Compound & Case & Functional & Remark & Result \\
\hline
I adatom on a freestanding h-BN monolayer & - & dielectric-dependent range-separated hybrid r2SCAN & the conduction band edge is a weakly bound state; such values missed their lab check & donor level (+/0) below E$_c$ 6.97 eV; acceptor level (0/-) below E$_c$ 3.72 eV \\
gaseous As2 & name: diarsenic & ωB97M-V//ωB97X-D3(BJ) & - & arsenic 4p content of the orbital vacated by vertical electron removal 97 %; RMS radius of the vertically ionized orbital 1.6 angstrom \\